{"formula": "rhombohedral BaSiF6", "sg": "No. 148", "xc": "r²SCAN", "E_f [eV per atom]": -3.84, "observed": "BaSiF6 (R-3m): formation enthalpy = -2894 kJ/mol, or -3.749 eV/atom (298 K)"}
{"formula": "LaThN2", "sg": "R-3m", "xc": "r²SCAN", "E_f [eV per atom]": -1.70}